{"formula": "clean W(110)", "case": "TaCl5 adsorbed on a full inhibitor layer of (dimethylamino)trimethylsilane (bound by SiMe3(NMe2) → SiC5H14N* + ½ H2; 2.0 per nm²), in-plane cell area 1.48 nm²", "xc": "r2SCAN+rVV10", "remark": "not checked against measurements; it binds more strongly between the inhibitors", "molecular E_ads, negative for exothermic adsorption [eV]": -0.92}
{"formula": "amorphous SiO2 with 4.1 OH per nm²", "case": "tetrakis(tert-butoxo)hafnium adsorbed on a full inhibitor layer of butylphosphonic acid (bound by BuPO3H2 + OH* → PC4H10O3* + H2O; 3.4 per nm²), less one molecule per cell,, 1.45 nm² cell", "xc": "ωB97M-V//r2SCAN+rVV10", "remark": "not checked against measurements; one patch of a glass that a learned potential made; the slab has a lower form", "molecular E_ads, negative for exothermic adsorption [eV]": -1.55}